Crystal, Space group, Case, Method, Remark, Result
InAl3P4, P-43m, "Co_In, ordered alloy", r2SCAN meta-GGA, this charge state isn't settled, Bader charge of the Co atom in charge state 0 0.58 e
HfZrO4, Cmmm, Co_Hf, r2SCAN meta-GGA, this charge state isn't settled, Bader charge of the Co atom in charge state -1 1.75 e